According to rev-vdW-DF2//r2SCAN+rVV10, MoO2Cl2 adsorbed on a full inhibitor layer of octylphosphonic acid (bound by OctPO3H2 + OH* → PC8H18O3* + H2O; 4.1 per nm²), less one molecule per cell, on amorphous SiO₂ surface bearing 4.1 OH groups per nm² (1.45 nm² cell) (remark: not checked against measurements; one patch of a glass that a learned potential made; the reference layer relaxed to a lower form; the slab has a lower form) has a molecular adsorption energy (negative if bound) of -0.33 eV.
According to transition-state theory on ωB97M-V//r2SCAN+rVV10, (dimethylamino)dimethyl(octyl)silane adsorbed on amorphous HfO₂ surface bearing 6.7 OH groups per nm² (2.39 nm² cell) (remark: not checked against measurements; includes a rearrangement of the surface; one patch of a glass that a learned potential made) has a Arrhenius activation energy of molecular desorption (250 °C) of 1.81 eV, a log10 of the rate constant of molecular desorption in s⁻¹ (150 °C) of -1.3, a log10 of the rate constant of molecular desorption in s⁻¹ (250 °C) of 2.9, a log10 of the rate constant of molecular desorption in s⁻¹ (350 °C) of 5.7 and a log10 of the rate constant of molecular desorption in s⁻¹ (450 °C) of 7.6.